Relaxed structures from a DFT study of the Ga vacancy at the P core of the 30° Shockley partial in GaP (F-43m)

They can include metastable forms and reference structures, such as a clean host or a free molecule. Learned potentials proposed many of the starting structures, and made any amorphous part.

The defect in the dipole's cell (Ga287P288, charge -1), relaxed in r2SCAN:
575
Lattice="20.6184 -18.908 0.9328 19.5518 18.908 -0.8187 0 0 15.4207" pbc="T T T"
P 12.017 9.032 -0.347
Ga 27.623 9.864 -0.271
P 16.541 5.901 -0.177
Ga 25.447 6.686 -0.195
P 18.739 9.033 -0.155
P 25.415 9.042 -0.197
Ga 14.259 9.821 -0.225
P 14.28 12.188 -0.198
Ga 16.617 3.546 -0.112
Ga 23.296 3.533 -0.093
P 23.231 5.891 -0.145
Ga 18.772 6.677 -0.145
Ga 20.966 9.814 -0.148
P 20.959 12.17 -0.111
Ga 16.523 12.971 -0.124
Ga 23.18 12.955 -0.134
P 16.585 15.333 -0.04
P 23.183 15.304 -0.049
Ga 18.83 16.131 -0.012
Ga 25.826 -2.753 0.226
Ga 12.367 -2.743 0.195
Ga 10.251 -5.87 0.415
P 10.181 -3.521 0.383
P 30.422 -3.455 0.387
Ga 30.404 -5.844 0.479
P 8.056 -6.705 0.579
Ga 5.832 -2.803 0.737
Ga 32.69 -2.7 0.827
P 5.996 -0.453 0.893
Ga 3.843 0.374 0.901
P 39.643 -0.408 1.064
Ga 37.443 0.398 1.121
P 32.867 -0.351 1.229
P 4.108 2.731 1.152
Ga 6.418 3.41 1.195
P 6.419 5.814 1.306
Ga 33.165 3.618 1.441
P 33.198 5.971 1.474
Ga 8.657 6.609 1.48
P 10.998 2.709 1.645
P 30.955 2.894 1.608
Ga 28.762 6.748 1.611
P 28.741 9.094 1.632
Ga 10.892 9.847 1.555
Ga 13.217 3.534 1.741
P 13.17 5.894 1.659
P 26.565 5.908 1.723
Ga 15.406 6.68 1.737
P 15.386 9.041 1.716
Ga 24.301 9.816 1.741
P 9.053 -0.517 1.803
P 17.729 2.749 1.837
P 24.413 2.745 1.837
Ga 19.955 3.528 1.847
Ga 26.621 3.545 1.775
P 19.889 5.886 1.791
Ga 22.113 6.671 1.783
P 22.08 9.028 1.776
Ga 17.622 9.823 1.77
P 17.63 12.184 1.806
P 24.289 12.168 1.776
Ga 19.862 12.97 1.827
P 28.889 -0.393 1.88
Ga 24.537 0.385 1.933
P 19.904 15.331 1.913
Ga 22.132 16.13 1.898
P 15.585 -0.388 1.971
P 22.325 -0.409 1.966
Ga 11.134 0.375 1.964
Ga 17.818 0.391 1.955
P 18.017 -16.138 2.123
Ga 20.247 -15.351 2.091
P 20.226 -3.546 2.097
Ga 22.453 -2.768 2.102
Ga 15.729 -2.744 2.1
P 20.302 -12.987 2.166
Ga 15.863 -12.168 2.221
Ga 22.54 -12.213 2.175
P 15.861 -9.81 2.241
P 22.553 -9.847 2.202
Ga 24.793 -9.077 2.244
Ga 18.085 -9.039 2.2
P 18.058 -6.679 2.178
P 24.78 -6.709 2.217
Ga 13.572 -5.866 2.232
Ga 20.285 -5.906 2.166
P 13.504 -3.495 2.154
P 26.972 -3.547 2.194
Ga 29.202 -2.713 2.237
Ga 30.94 0.634 2.24
Ga 11.398 -9.005 2.349
Ga 27.014 -5.911 2.285
P 29.288 -9.903 2.382
P 31.529 -6.677 2.441
P 11.357 -6.64 2.352
Ga 9.139 -2.75 2.37
Ga 6.951 -5.946 2.532
P 6.961 -3.613 2.601
Ga 33.78 -5.912 2.651
P 33.833 -3.548 2.735
Ga 36.099 -2.774 2.829
Ga 7.204 0.361 2.83
P 2.755 -0.41 2.85
Ga 0.556 0.395 2.913
P 36.336 -0.413 3.03
Ga 34.145 0.372 3.126
P 7.487 2.704 3.203
P 34.249 2.766 3.326
Ga 32.092 6.755 3.416
Ga 9.76 3.433 3.489
Ga 29.891 3.706 3.547
P 9.779 5.826 3.462
P 29.86 6.03 3.538
P 12.015 9.041 3.511
Ga 12.011 6.661 3.559
Ga 14.256 9.828 3.632
Ga 27.632 9.841 3.583
P 14.361 2.744 3.699
P 27.733 2.759 3.695
Ga 16.592 3.533 3.745
P 16.534 5.892 3.679
P 23.234 5.888 3.708
Ga 18.766 6.673 3.711
Ga 25.451 6.684 3.657
P 18.74 9.033 3.699
P 25.417 9.039 3.657
Ga 20.969 9.818 3.707
P 14.273 12.196 3.66
P 20.972 12.178 3.743
Ga 16.515 12.974 3.736
Ga 23.197 12.968 3.718
Ga 27.804 0.374 3.823
P 21.08 2.74 3.781
Ga 23.295 3.528 3.759
P 16.565 15.336 3.828
P 23.234 15.328 3.797
P 18.979 -0.401 3.88
P 25.609 -0.411 3.898
Ga 14.465 0.39 3.909
Ga 21.195 0.381 3.874
Ga 18.805 16.133 3.85
P 21.352 -16.143 4.01
Ga 23.604 -15.364 4.012
P 16.872 -3.535 4.026
Ga 19.093 -2.758 4.007
P 12.241 -0.403 3.976
Ga 16.908 -15.34 4.066
P 16.961 -12.972 4.134
P 23.657 -13 4.103
Ga 19.188 -12.195 4.1
P 19.197 -9.831 4.126
Ga 21.429 -9.058 4.125
P 14.711 -6.662 4.147
P 21.408 -6.695 4.103
Ga 16.934 -5.894 4.1
Ga 23.643 -5.922 4.128
P 23.585 -3.561 4.053
Ga 12.409 -2.752 4.117
Ga 25.815 -2.764 4.088
Ga 25.911 -12.249 4.153
P 25.926 -9.869 4.18
P 12.529 -9.804 4.247
Ga 14.745 -9.021 4.172
P 28.172 -6.686 4.237
P 30.437 -3.449 4.236
Ga 28.165 -9.071 4.282
Ga 10.251 -5.878 4.316
Ga 30.41 -5.84 4.33
P 10.203 -3.508 4.335
P 8.059 -6.721 4.437
Ga 5.912 -2.799 4.561
Ga 32.726 -2.729 4.668
P 6.098 -0.433 4.744
Ga 31.009 0.632 4.722
Ga 3.893 0.389 4.788
P 39.585 -0.405 4.933
Ga 37.385 0.403 5.001
P 4.083 2.755 5.019
P 33.058 -0.407 5.073
Ga 6.34 3.537 5.091
P 6.395 5.898 5.183
Ga 33.186 3.629 5.275
P 33.202 5.982 5.33
Ga 8.645 6.657 5.347
P 30.991 2.88 5.426
Ga 10.893 9.86 5.411
P 10.947 2.671 5.5
P 13.154 5.876 5.514
Ga 28.757 6.743 5.492
P 28.742 9.083 5.498
Ga 13.193 3.507 5.589
Ga 26.612 3.544 5.611
P 19.893 5.888 5.643
P 26.559 5.905 5.579
Ga 15.395 6.67 5.59
Ga 22.116 6.67 5.635
P 15.382 9.034 5.569
P 22.079 9.027 5.63
Ga 17.62 9.817 5.623
Ga 24.301 9.81 5.595
P 24.285 12.162 5.633
P 29.065 -0.342 5.726
P 17.739 2.748 5.684
P 24.405 2.742 5.691
Ga 19.96 3.53 5.698
P 17.632 12.179 5.657
Ga 19.863 12.969 5.677
Ga 22.137 16.131 5.738
P 15.675 -0.401 5.804
P 22.298 -0.414 5.826
Ga 17.877 0.392 5.797
Ga 24.502 0.381 5.808
P 19.909 15.329 5.756
Ga 20.237 -15.346 5.947
P 18.004 -16.135 5.98
P 20.299 -12.983 6.021
Ga 22.537 -12.205 6.031
P 18.051 -6.677 6.035
Ga 20.28 -5.907 6.022
P 13.564 -3.552 6.021
P 20.217 -3.547 5.952
P 26.994 -3.531 6.046
Ga 15.768 -2.759 5.956
Ga 22.445 -2.772 5.959
Ga 11.169 0.356 6
Ga 15.866 -12.159 6.075
P 15.856 -9.799 6.099
P 22.555 -9.841 6.056
Ga 24.797 -9.072 6.099
Ga 18.083 -9.036 6.057
P 24.788 -6.702 6.07
Ga 13.604 -5.909 6.093
Ga 27.026 -5.901 6.139
Ga 29.231 -2.681 6.085
P 29.283 -9.871 6.245
Ga 11.416 -9.063 6.194
P 11.4 -6.72 6.188
P 31.527 -6.667 6.299
Ga 6.949 -5.97 6.387
Ga 9.15 -2.884 6.377
Ga 33.776 -5.905 6.517
P 6.942 -3.628 6.472
P 33.818 -3.541 6.614
Ga 36.079 -2.759 6.696
P 2.732 -0.407 6.684
Ga 0.542 0.401 6.745
Ga 7.061 0.396 6.736
P 36.268 -0.394 6.927
Ga 34.058 0.432 7.047
P 7.459 2.728 7.037
P 9.152 -0.592 7.061
P 34.237 2.801 7.192
Ga 9.751 3.459 7.335
P 9.771 5.842 7.315
Ga 32.088 6.749 7.284
Ga 29.896 3.601 7.384
P 29.875 5.96 7.389
Ga 12.011 6.666 7.411
P 12.015 9.044 7.364
Ga 27.622 9.835 7.437
P 14.385 2.746 7.541
P 27.713 2.774 7.542
P 16.541 5.899 7.53
Ga 25.446 6.675 7.514
P 25.413 9.03 7.512
Ga 14.258 9.826 7.485
P 14.279 12.191 7.512
Ga 27.878 0.419 7.617
P 21.083 2.739 7.635
Ga 16.609 3.543 7.59
Ga 23.298 3.529 7.614
P 23.23 5.887 7.564
Ga 18.773 6.677 7.564
P 18.741 9.035 7.554
Ga 20.969 9.817 7.562
P 20.964 12.174 7.598
Ga 16.521 12.973 7.586
Ga 23.186 12.959 7.573
P 23.202 15.314 7.648
P 25.664 -0.4 7.723
Ga 14.627 0.401 7.733
Ga 21.191 0.38 7.743
P 16.578 15.334 7.67
Ga 18.819 16.134 7.7
P 12.472 -0.438 7.826
P 18.98 -0.401 7.752
P 21.339 -16.14 7.867
Ga 23.582 -15.352 7.882
Ga 16.909 -15.335 7.929
P 23.593 -3.557 7.905
P 16.874 -3.537 7.902
Ga 19.096 -2.76 7.872
Ga 25.824 -2.756 7.934
P 16.962 -12.968 7.99
P 23.648 -12.99 7.964
Ga 19.19 -12.194 7.959
Ga 25.894 -12.22 8.039
P 19.2 -9.83 7.981
Ga 21.433 -9.057 7.983
Ga 14.739 -9.025 8.042
P 14.708 -6.664 8.034
P 21.412 -6.694 7.957
Ga 16.933 -5.897 7.967
Ga 23.649 -5.922 7.984
Ga 12.479 -2.804 7.971
P 25.919 -9.851 8.051
P 12.518 -9.801 8.131
P 28.168 -6.682 8.1
P 30.422 -3.451 8.098
Ga 28.162 -9.064 8.151
Ga 10.31 -6.047 8.161
Ga 30.404 -5.839 8.191
P 10.336 -3.736 8.169
P 8.067 -6.738 8.287
Ga 5.86 -2.802 8.417
Ga 32.689 -2.696 8.537
P 5.906 -0.43 8.581
Ga 3.757 0.406 8.664
P 39.629 -0.406 8.789
Ga 37.432 0.401 8.838
P 32.867 -0.348 8.938
P 4.067 2.757 8.88
Ga 6.342 3.514 8.964
P 6.394 5.879 9.05
Ga 33.166 3.618 9.155
P 33.198 5.971 9.193
Ga 8.647 6.634 9.219
P 9.212 -0.604 9.331
P 11.006 2.708 9.316
P 30.955 2.894 9.321
Ga 28.762 6.744 9.325
P 28.742 9.09 9.349
Ga 10.893 9.853 9.269
Ga 13.234 3.54 9.428
P 13.172 5.898 9.361
P 26.565 5.907 9.435
Ga 15.41 6.683 9.443
P 15.387 9.044 9.425
Ga 24.304 9.816 9.449
P 24.414 2.745 9.547
P 17.747 2.752 9.535
Ga 26.622 3.544 9.486
P 19.895 5.891 9.499
Ga 22.118 6.674 9.492
P 22.083 9.031 9.485
Ga 17.623 9.824 9.479
P 17.63 12.184 9.515
P 24.292 12.168 9.481
Ga 19.862 12.97 9.535
P 28.887 -0.392 9.592
Ga 24.539 0.384 9.642
Ga 19.967 3.534 9.551
P 19.903 15.329 9.615
Ga 22.131 16.126 9.601
P 15.682 -0.394 9.699
P 22.327 -0.409 9.676
Ga 11.295 0.392 9.671
Ga 17.887 0.396 9.677
P 18.012 -16.135 9.837
Ga 20.242 -15.347 9.813
P 20.23 -3.547 9.809
Ga 15.766 -2.752 9.834
Ga 22.457 -2.769 9.813
P 20.3 -12.984 9.882
Ga 15.864 -12.169 9.934
Ga 22.537 -12.211 9.901
P 22.552 -9.846 9.919
Ga 18.087 -9.041 9.913
P 18.061 -6.681 9.892
P 24.779 -6.709 9.935
Ga 20.288 -5.907 9.878
P 13.545 -3.515 9.94
P 26.97 -3.545 9.906
Ga 29.201 -2.712 9.949
P 15.862 -9.811 9.955
Ga 24.793 -9.078 9.974
Ga 13.589 -5.885 9.977
Ga 27.013 -5.91 10.001
Ga 9.194 -2.886 10.032
Ga 30.939 0.634 9.952
P 29.284 -9.886 10.109
Ga 11.41 -9.033 10.093
P 11.381 -6.678 10.132
P 31.529 -6.673 10.153
Ga 6.955 -5.955 10.227
P 6.972 -3.616 10.285
Ga 33.78 -5.91 10.363
P 33.831 -3.547 10.447
Ga 7.201 0.323 10.412
Ga 36.097 -2.774 10.541
P 2.738 -0.418 10.6
Ga 0.544 0.396 10.643
P 36.331 -0.414 10.746
Ga 34.141 0.37 10.84
P 7.516 2.653 10.87
P 34.248 2.764 11.04
Ga 32.093 6.751 11.141
Ga 9.786 3.398 11.174
P 9.793 5.798 11.183
P 12.015 9.036 11.221
Ga 29.89 3.707 11.26
P 29.86 6.032 11.253
Ga 12.021 6.655 11.267
Ga 14.256 9.827 11.342
Ga 27.635 9.865 11.293
P 14.403 2.771 11.388
P 27.732 2.761 11.408
Ga 16.631 3.551 11.443
P 16.546 5.904 11.385
P 23.238 5.894 11.418
Ga 18.777 6.681 11.419
Ga 25.455 6.693 11.367
P 18.744 9.038 11.408
P 25.422 9.05 11.368
Ga 20.972 9.821 11.416
P 14.272 12.195 11.37
P 20.972 12.178 11.45
Ga 16.516 12.972 11.446
Ga 23.197 12.966 11.425
Ga 27.802 0.376 11.535
P 21.086 2.744 11.491
Ga 23.3 3.534 11.469
P 16.567 15.334 11.536
P 23.233 15.32 11.488
P 19.006 -0.399 11.611
P 25.607 -0.409 11.61
Ga 14.581 0.435 11.601
Ga 21.215 0.386 11.594
Ga 18.809 16.129 11.56
P 21.348 -16.144 11.733
Ga 19.111 -2.758 11.727
P 12.346 -0.335 11.719
Ga 23.602 -15.368 11.763
Ga 16.906 -15.341 11.781
P 16.961 -12.974 11.846
P 23.654 -13.004 11.832
Ga 19.187 -12.195 11.817
P 19.198 -9.831 11.839
Ga 21.429 -9.057 11.841
P 21.409 -6.694 11.817
Ga 16.944 -5.899 11.821
Ga 23.643 -5.92 11.844
P 23.586 -3.558 11.767
P 16.894 -3.539 11.757
Ga 25.816 -2.762 11.8
Ga 25.911 -12.264 11.925
P 25.926 -9.88 11.917
Ga 14.75 -9.028 11.894
P 14.724 -6.672 11.883
P 30.435 -3.451 11.949
Ga 12.373 -2.741 11.861
P 12.535 -9.81 11.988
Ga 28.162 -9.07 12.011
P 28.17 -6.686 11.954
Ga 10.231 -5.792 12.049
Ga 30.408 -5.842 12.044
P 10.138 -3.383 12.108
P 8.056 -6.691 12.151
Ga 5.908 -2.795 12.255
Ga 32.725 -2.731 12.381
P 6.235 -0.468 12.428
Ga 31.006 0.631 12.434
Ga 4.002 0.35 12.49
P 39.579 -0.41 12.654
Ga 37.382 0.4 12.718
P 4.131 2.718 12.733
P 33.055 -0.409 12.786
Ga 6.435 3.37 12.869
P 6.429 5.786 12.917
Ga 33.185 3.624 12.989
P 33.205 5.975 13.046
P 30.99 2.878 13.137
Ga 8.652 6.618 13.072
Ga 10.891 9.847 13.124
P 11.074 2.59 13.213
P 13.167 5.879 13.22
Ga 28.757 6.758 13.203
P 28.739 9.102 13.21
Ga 13.274 3.517 13.3
Ga 26.612 3.551 13.323
P 26.561 5.914 13.29
Ga 15.407 6.674 13.299
Ga 22.117 6.672 13.346
P 15.385 9.036 13.278
P 22.079 9.027 13.34
Ga 17.622 9.819 13.333
Ga 24.298 9.815 13.306
P 24.277 12.163 13.343
P 29.064 -0.342 13.437
P 24.406 2.747 13.404
P 17.743 2.754 13.397
Ga 19.966 3.533 13.409
P 19.894 5.89 13.354
P 17.633 12.179 13.367
Ga 19.866 12.967 13.387
Ga 22.152 16.12 13.443
P 15.679 -0.391 13.528
P 22.303 -0.409 13.548
P 11.115 0.33 13.466
Ga 17.886 0.398 13.518
Ga 24.507 0.387 13.524
P 19.917 15.326 13.463
P 18.003 -16.137 13.694
Ga 20.236 -15.349 13.667
P 20.297 -12.985 13.736
Ga 20.285 -5.906 13.737
P 13.55 -3.533 13.74
P 20.226 -3.546 13.671
Ga 15.762 -2.752 13.667
Ga 22.451 -2.767 13.674
Ga 15.868 -12.165 13.788
Ga 22.535 -12.208 13.754
P 15.863 -9.808 13.814
P 22.554 -9.843 13.772
Ga 24.796 -9.072 13.822
Ga 18.086 -9.038 13.771
P 18.059 -6.679 13.752
P 24.787 -6.701 13.786
Ga 13.594 -5.893 13.808
P 26.993 -3.529 13.758
Ga 29.23 -2.681 13.797
Ga 11.402 -9.017 13.912
P 11.375 -6.659 13.911
Ga 27.024 -5.899 13.853
P 29.285 -9.899 13.957
P 31.526 -6.677 14.009
Ga 6.934 -5.942 14.102
Ga 8.925 -2.396 14.094
Ga 33.775 -5.911 14.228
P 6.897 -3.621 14.193
P 33.82 -3.545 14.325
Ga 36.082 -2.763 14.407
P 2.774 -0.423 14.366
Ga 0.579 0.393 14.443
P 36.265 -0.398 14.64
Ga 7.618 -0.152 14.555
Ga 34.056 0.428 14.76
P 7.618 2.429 14.761
P 34.237 2.796 14.904
P 9.802 5.776 15.006
Ga 32.085 6.756 14.989
Ga 9.789 3.367 15.069
Ga 29.896 3.604 15.093
P 29.874 5.964 15.096
Ga 12.019 6.651 15.124
Ga 27.88 0.422 15.329
P 14.392 2.765 15.27
P 27.714 2.776 15.252
P 25.667 -0.397 15.437
P 12.297 -0.326 15.353
Ga 14.53 0.417 15.404
P 21.079 2.742 15.351
P 18.968 -0.398 15.474
Ga 21.184 0.384 15.461
P 21.359 -16.148 15.573
Ga 23.613 -15.377 15.586
Ga 16.907 -15.338 15.641
P 23.595 -3.553 15.618
P 16.869 -3.532 15.609
Ga 19.091 -2.757 15.582
P 16.962 -12.973 15.702
P 23.66 -13.009 15.67
Ga 25.916 -12.26 15.74
Ga 19.188 -12.195 15.671
P 19.201 -9.831 15.693
Ga 21.432 -9.055 15.694
Ga 14.739 -9.024 15.748
P 14.708 -6.664 15.734
P 21.414 -6.692 15.67
Ga 16.93 -5.893 15.674
Ga 23.648 -5.916 15.695
P 25.926 -9.878 15.754
P 12.516 -9.791 15.829
P 28.168 -6.69 15.807
Ga 28.163 -9.075 15.856
